First-principles data

AuIn2 [Fm-3m], -0.5% biaxial strain in the (110) plane; DFT-HSE06; calculated energy gap 0.0 eV; vs expt.: unstrained AuIn2 (Fm-3m): band gap 0 eV (a metal, no gap)
V$_{6}$PtNi [Pm$\bar{3}$, no. 200]; PET-OMat-S (machine-learned potential); lowest zone-center optical phonon frequency (negative if imaginary) 130.0 1/cm
SnSi4C5 [I-4m2]; mBJ; effective mass of electrons 0.33 m0
SrYAl4 [I-4m2]; HISS; lowest zone-center optical phonon frequency (negative if imaginary) 95.69 1/cm
Cd3ZnS3Te [P3m1], -3% biaxial strain in the (0001) plane; r2SCAN+D4; E$_{strain}$ 13.64 meV/atom; mean biaxial stress (tension positive) -2.871 GPa
Ca$_{2}$In$_{2}$O$_{5}$ [I$\bar{4}$2m, no. 121]; MACE-MPA-0 (machine-learned potential); lowest zone-center optical phonon frequency (negative if imaginary) 127.8 1/cm
Pd$_{2}$B [C2/m, no. 12]; r2SCAN-L (remark: doubtful: it includes the strain energy of another functional's geometry); ΔH$_{f}$ -0.1 eV/atom
ordered In$_{0.5}$Al$_{0.5}$BN$_{2}$ [Pmm2, no. 25]; PBEsol+D3; effective mass of electrons 0.35 m0
Rb$_{3}$YCl$_{6}$ [R$\bar{3}$, no. 148]; HLE16 (remark: doubtful); hole conductivity effective mass (directional harmonic mean) 8.994 m0
ordered W$_{0.625}$Mo$_{0.375}$ [P$\bar{4}$m2, no. 115]; WC (remark: doubtful); electronic DOS in a window of about ±0.2 eV centered on the Fermi energy 0.463 states/eV per atom
Al$_{6}$AsN$_{5}$ [P31m, no. 157]; PET-OMAD-S (machine-learned potential); ΔH$_{f}$ -1.2 eV/atom
ZrRu3B [Pm-3m]; SevenNet-l3i5 (machine-learned potential); modulus of rigidity (Hill average) 66.96 GPa; Young's modulus E in the Hill approximation 183.5 GPa; elastic tensor component C$_{11}$ 344.0 GPa; elastic tensor component C$_{12}$ 181.7 GPa; elastic tensor component C$_{44}$ 58.89 GPa; Hill-averaged Poisson ratio 0.370
Mo$_{2}$CuRh [I4/mmm, no. 139], constrained to the Mo$_{2}$IrRh lattice; DFT-r2SCAN; calculated energy gap 0.0 eV
La$_{3}$SnO [Pm$\bar{3}$m, no. 221], biaxially strained by +1.6% in the (001) plane; DFT-PBEsol; electronic DOS in a window of about ±0.2 eV centered on the Fermi energy 1.002 states/eV per atom; E$_{strain}$ 5.997 meV/atom; mean biaxial stress (tension positive) 2.292 GPa
TiHfSi2 [Pmc21]; DFT-HSE06; electronic DOS in a window of about ±0.2 eV centered on the Fermi energy 0.192 states/eV per atom
Ba2IrCu [R3m], at 2 GPa; DFT-r2SCAN; lowest zone-center optical phonon frequency (negative if imaginary) 58.01 1/cm